Computed values

Mg6Cd2Zn4Te9S3 (Pm, #6)
functional: MACE-MPA-0 (machine-learned potential)
mean atomic volume: 30.6 A^3/atom

Fr2Tl3I5 (C2/m), neutral Tl vacancy (5-fold site), 30-atom cell, from the pure elements
functional: GGA-PBEsol
ΔE_f: 1.57 eV

zinc molybdenum nitride ZnMoN2 (P63mc, #186), (11-20) face, 5.8 Å film
functional: r²SCAN
electron affinity χ: 3.72 eV

intermetallic Ti2RuZn (P4/mmm, #123), Va_Zn^0 center, 32-atom cell
functional: r²SCAN
density of states within about 0.4 eV of the Fermi energy: 0.598 states/eV per atom